Calculated properties

1. alpha-quartz SiO2 in P3221, C on Si's site next to F on O's site: HSE06 hybrid DFT total magnetisation (charge state +1) 0 Bohr magnetons, total magnetisation (charge state 0) 1 Bohr magnetons, total magnetisation (charge state -1) 0 Bohr magnetons
2. HfS2 in R-3m, interstitial S: r2SCAN+rVV10 with HSE06 band edges E_ZPL (electron capture, initial charge +2) 1.01 eV, lattice relaxation energy for electron capture by the +2 charge state 0.90 eV, average phonon energy ⟨ħω⟩ for electron trapping at a defect of charge +2 22 meV, classical electron capture barrier for charge state +2 0.00 eV